a-InZnO (In:Zn = 1:5), Zn atom (bonded to 4 O at 1.98 to 2.02 Å) (the lower in coupling of 2 such), defect-free, melt-quenched sample 5 by r²SCAN (remark: such values missed their lab check; a learned potential made the glass) -> C_Q (e²qQ/h) of ⁶⁷Zn -13.3 MHz, electric-field-gradient (EFG) asymmetry η 0.37
Al(C2H5)Cp adsorbed on Al-terminated NiAl(100) by rev-vdW-DF2 (remark: an adsorbate's ring lies on the surface, and has nearly left its metal) -> shortest Al_ads–Al_surf distance 2.77 Å, minimum adsorbate–surface C–Al distance 2.03 Å, longest Al-C bond length in the adsorbate 2.03 Å, d_max(C-C) within the adsorbate 1.56 Å
HZO (Pc, monoclinic), Ti_Hf-C_O complex, polar orthorhombic phase, Hf and Zr in alternate (001) planes, charge -1, spin 1/2, on the O site with 2 Hf and 1 Zr at a mean 2.11 Å, about C1 symmetry, nucleus: O with 1 Hf at 2.07 Å, 2 Zr at 2.08 to 2.19 Å and 1 Ti at 2.42 Å, 2.79 Å from the atom with the most spin by HSE (remark: this charge is never the stable one) -> Fermi contact hyperfine coupling a_iso of ¹⁷O -20.5 MHz, anisotropic ¹⁷O hyperfine coupling constant b (A∥ = a + 2b) -4.59 MHz, ¹⁷O quadrupolar coupling constant CQ -1.35 MHz, EFG asymmetry (Vxx − Vyy)/Vzz 0.35, ∫(ρ↑ − ρ↓) dV over the atom's Voronoi cell 0.034 electrons, site-projected net spin of s character (PAW sphere) 0.002 electrons
c-indium(III) oxide, Ca_In center, 24d Wyckoff site with 6 oxygen neighbors, average site–O distance 2.19 Å by DD-RSH-CAM (remark: this method missed its lab check) -> highest stable charge q 1 e, lowest thermodynamically stable charge state -1 e
a-GaZnO (Ga:Zn = 1:2), Ga atom (with a share of the trapped electrons; neighbours O at 1.84, 1.91 and 1.94 Å; nearest metal Ga at 2.47 Å; 2.56 Å from the defect) at interstitial H (charge -1; as a hydroxyl; nearest metals Zn at 2.4 Å, Zn at 2.5 Å, Ga at 2.6 Å, Zn at 2.7 Å and Ga at 3.2 Å) by r²SCAN (remark: such values missed their lab check; a learned potential made the glass; the structure isn't a minimum in HSE06; metals trap two of the electrons, and in HSE06 such forms are almost never as stable as charge +1; includes a lasting rearrangement of the glass) -> ⁷¹Ga quadrupole coupling constant (C_Q) -21.7 MHz, electric-field-gradient (EFG) asymmetry η 0.87
second transition state in the aqueous cleavage of the Hf-O bond of HfF3-OHf(OH)3 (a cluster model of HfO2) by H2O2 (keeping its O-O bond), 3 further explicit waters, etchant at 1 mol/L, a path on which the metal first binds the new group; at this point: H transfer by ωB97M-V/SMD//B3LYP-D4 -> Hf–O(leaving group) Wiberg bond index 0.46, intrinsic atomic orbital partial charge on the central hafnium atom 1.85 e, net atomic charge of the leaving O from IAO population analysis -0.82 e
bare Pt(111) substrate, ordered monolayer of the phosphonic acid C4H11O3P (R-PO(OH)2 → RPO3* + H2, R = butyl), packing density 5 molecules/nm², 1 per supercell by r2SCAN+rVV10 on rev-vdW-DF2 geometries (remark: not checked against measurements) -> average reaction energy per adsorbate (uncoated surface and gas as reference, negative = favourable) -0.30 eV, work function of the surface without the monolayer 5.84 eV
zirconium mononitride (Fm-3m, cubic), Rh_i center by RPBE on r2SCAN geometries (remark: not checked against measurements; it pushes an atom of N off its site) -> E_sol(Rh) vs. bulk Rh 7.50 eV
Si(111) surface, reconstructed (2×2) with adatoms and rest atoms and initially bare, after adsorbing 3.9 HBr per square nanometre, removal of one surface atom as SiBr2(g), 1.53 nm^2 surface supercell by rev-vdW-DF2//r2SCAN+rVV10 (remark: not checked against measurements; a rebuilt layer, which a real surface needn't reach; an upper bound) -> removal energy at the easiest site found, with any ligands taken from the surface 3.92 eV
monoclinic hafnia (P2_1/c, monoclinic), Cu_Hf center, charge -2, 1 unpaired electron, Cu relaxed off-site, free carriers not scattering phonons, average over directions by HSE06 (partly with r2SCAN force constants) + T-matrix and Boltzmann transport (remark: the same calculation in r2SCAN missed its lab check on dopants that give free carriers; the defect's scattering is probably a little low; leaves out scattering by the defect's spin or reorientation; the host's anharmonic force constants fit less well than usual) -> 300 K lattice thermal conductivity at a defect density of 1E17 cm-3 13.1 W/(m·K), lattice component of the thermal conductivity at room temperature with 1 × 10¹⁸ defects per cm³ 13.0 W/(m·K), κph (T = 300 K, n_def = 1 × 10¹⁹ cm⁻³) 12.7 W/(m·K), κph (T = 300 K, N_def = 1 × 10²⁰ cm⁻³) 10.4 W/(m·K), κL at room temperature with 1 × 10²¹ defects/cm³ 5.47 W/(m·K)
alpha-Al2O3 (R-3c), Ge on Al's site next to Zn on Al's site, charge +1, spin 1/2, about C1 symmetry, nucleus: Ge with 6 O at 1.81 to 1.96 Å, part of the defect, 3.22 Å from the atom with the most spin by PBEsol on HSE06 geometries (remark: the isotropic part lacks core polarization) -> ⁷³Ge isotropic HF parameter a 0.78 MHz, uniaxial part (A∥ − A_iso)/2 of the Ge-73 hyperfine tensor -0.03 MHz
aqueous complex formation ([Ge(H2O)4]^2+ + H2PO4^- = [Ge(H2PO4)(H2O)2]^+ + 2 H2O), ligand, in any protonation state: phosphate by PBE0-D3(BJ)/SMD//B3LYP-D4 with 12 explicit outer waters (remark: the same calculation in ωB97M-V/SMD missed its lab check; the method's mean absolute error on like measurements is 3.3 log units) -> log K for binding at 25 °C 5.1
Al3YN4 (Cm, monoclinic), Ba_Al center, atomically ordered alloy, substitution at the 2a Wyckoff site, 4 neighbouring N atoms, average site–N distance 1.96 Å by DD-RSH-CAM (remark: the carriers may be the host's own; a charge may not be stable; this method missed its lab check) -> ε(0/+) − Ev 0.91 eV, Ec − ε(0/+) 3.35 eV
(0001)-oriented β-Si3N4 with surface concentrations of 6.0 × 10¹⁴ NH2/cm² and 6.0 × 10¹⁴ NH/cm², Si atom (in C2H7NSi; bonded to H and N, and to N of the surface) of the adsorbed product of the step N-SiH(NMe2)2* + H → N-SiH(NMe2)* + HNMe2 (earlier: SiH(NMe2)3 binds at N-H and loses NMe2 as HNMe2), areal coverage of 0.67 per square nanometer by PBEsol ΔSCF on r2SCAN+rVV10 geometries (remark: its lab check passed, but had no case like this; the product may have lower forms) -> EB(Si 2p3/2) (adsorbate-free surface E_vac = 0, calibrated to one experimental line) 104.59 eV, Si 2p3/2 binding energy shift relative to the substrate peak 0.04 eV
ruthenium metal (P6_3/mmc, hexagonal), Mg-O pair (Mg on Ru's site and interstitial O), 96-site supercell, pair separation 3.11 Å, 2 common host neighbors, O coordinated by 4 Ru by r²SCAN (remark: not checked against measurements) -> binding energy (positive for attraction) 0.170 eV
NaCl-type MgO–BeO superlattice with (001) orientation, 2 and 1 cation planes in turn, stress-free, space group Cm, pseudocubic axes a ≤ b, single domain at 0 K and fixed strain by r2SCAN+rVV10 with PBEsol's Born charges and ε∞ (remark: not checked against measurements; the rock-salt cell is probably only metastable; functionals give different forms of the rock-salt cell; functionals disagree on how polar it is; r2SCAN+rVV10 misses the rise in permittivity seen in real (Be,Mg)O films) -> cross-plane relative permittivity εr between applied fields of ±1 MV/cm 8.84, polarization response to 1 MV/cm along the superlattice normal, in the stiffer sense 0.69 μC/cm², energy density stored under 1 MV/cm along the superlattice normal, stiffer sense 0.34 J/cm³, polarization response to 1 MV/cm along the superlattice normal, in the softer sense 0.69 μC/cm², U at 1 MV/cm along the stacking direction, softer polarity 0.35 J/cm³